Simulation summary

Calculations on an O vacancy near the interface of amorphous Al2O3 on bixbyite In2O3(001) (0.0 Å into the amorphous Al2O3 from interface 2, total charge 0, reaction: the O vacancy + H2 → 2 H on its cations) with RPBE (remark: one path at one site in one model; not checked against measurements) yield a forward activation energy of 0.34 eV, a reverse barrier of 0.66 eV and a total-energy change from initial to final state of -0.32 eV.
Calculations on a C atom (in C2H3O; bonded to O and C, and to O of the surface) of reacted acetic acid (split into C2H3O (on Hf and O) and OH (on Hf)) on bare m-HfO$_{2}$(001) surface (coverage 0.95 × 10¹⁴ cm⁻²) with HSE06 ΔSCF on r2SCAN+rVV10 geometries (remark: not checked against measurements; the surface is metastable, as it has a lower form; other products may be lower; less sure, as electrons probably drifted into a level that the hole pulls down) yield a C 1s core-level shift (CLS) from the line of C with bonds to 2 O and to C in gas-phase AcOH of -0.18 eV.
With r2SCAN, we obtain for a Ga atom (bonded to 4 O; 2.52 Å from the defect) at an O vacancy (charge +2; the missing O was bonded to 1 Ga and 2 Zn; nearest metals Zn at 2.2 Å, Zn at 2.4 Å, Ga at 2.5 Å, Ga at 2.7 Å and Ga at 2.7 Å) in melt-quenched amorphous InGaZnO$_{4}$ (quench rate 270 K/ps) (remark: not checked against measurements; a learned potential made the glass; includes a lasting rearrangement of the glass; without the cell's charged background, about 0.2 eV higher per unit of positive charge; with the core hole its sign may differ) an initial-state Ga 1s core-level shift (CLS) from the mean Ga binding energy in the defect-free film of 0.34 eV and an initial-state Ga 1s core-level binding energy shift relative to the same atom in the defect-free structure of 0.56 eV.
With optB88-vdW//r2SCAN+rVV10, we obtain for the reaction C2H3O2* + NH3 → AcOH + NH2* at a full inhibitor layer of acetic acid (bound by AcOH → C2H3O2* + ½ H2; 7.6 per nm²) on clean ruthenium (0001) surface (cell footprint 1.57 nm²) (remark: r2SCAN+rVV10 missed its lab check on layers' densities and losses; includes a rearrangement of the surface) an activation barrier from the adsorbed state of 1.39 eV.
Calculations on the gas-phase ion-pair formation e⁻ + P(OEt)3 → P(OEt)2⁺ + OEt⁻ + e⁻ with PBE0-D3(BJ)//ωB97X-D3(BJ) (remark: not checked against measurements) yield a reaction threshold energy from thermochemistry at 0 K of 8.56 eV.
Calculations on the gas-phase reaction Si(OCH3)3(CH2CH2CH3) + Si(NH2)4 → Si(NH2)3(NHSi(OCH3)2(CH2CH2CH3)) + CH3OH (second reactant: a molecular model of an amino group; surface modeled: silicon nitride) with ωB97X-D3(BJ) yield an activation entropy at 298 K and 1 bar relative to the separated reactants on the singlet surface of -209.7 J/(mol K) and a zero-point vibrational energy contribution to the enthalpy of activation from separated reactants along the singlet path of -1.8 kJ/mol.
With PBEsol, we obtain for AlN (wurtzite), B content 4.17% of cation sites ((0001) film, ε$_{xx}$ = ε$_{yy}$ = +1%, single SQS cell (Al$_{46}$B$_{2}$N$_{48}$), single ferroelectric domain) (remark: not checked against measurements) a C$_{11}$ of 367 GPa, a C$_{12}$ of 124 GPa, a C$_{13}$ of 108 GPa, a C$_{33}$ of 334 GPa and a C$_{44}$ of 117 GPa.
With binary-encounter-Bethe (BEB) theory on Hartree-Fock orbitals with an ωB97M-V threshold, we obtain for gaseous BH3(PMe3) (name: trihydrido(trimethylphosphine)boron) (remark: not checked against measurements) an ionization rate constant K$_{iz}$ for Maxwellian electrons at T$_{e}$ = 2 eV of 3.1e-16 m³/s, an ionization rate constant K$_{iz}$ for Maxwellian electrons at T$_{e}$ = 3 eV of 2.7e-15 m³/s, an ionization rate constant K$_{iz}$ for Maxwellian electrons at T$_{e}$ = 5 eV of 1.9e-14 m³/s and an ionization rate constant K$_{iz}$ for Maxwellian electrons at T$_{e}$ = 10 eV of 1e-13 m³/s.